Computed values

Formula; Symmetry; Method; Remark; Result
GeSi2C2Sn; I-4m2, #119; DFT (PBEsol); -; density of states within about 0.4 eV of the Fermi level 0.177 states/eV per atom
RhAuPb4; I422, #97; PET-OMAD-S (machine-learned potential); without LO-TO splitting; highest zone-center phonon 147 cm-1